At the r²SCAN level, TaPd3Au (C2/m) shows an average Bader charge of Ta of 1.65 e, an average Bader charge of Pd of -0.38 e and an average Bader charge of Au of -0.51 e.
At the r²SCAN level, ScHf2Sb (Cmcm) shows an average Bader charge of Sc of 1.44 e, an average Bader charge of Hf of 0.26 e and an average Bader charge of Sb of -1.97 e.
According to r²SCAN+rVV10, C6H8N2O3 (P-1) has an average Bader charge of C of 0.80 e, an average Bader charge of H of 0.17 e, an average Bader charge of O of -1.17 e and an average Bader charge of N of -1.30 e.
At the r²SCAN level, Cu2Zn3Ga (C2/m) shows an average Bader charge of Cu of -0.25 e, an average Bader charge of Zn of 0.14 e and an average Bader charge of Ga of 0.09 e.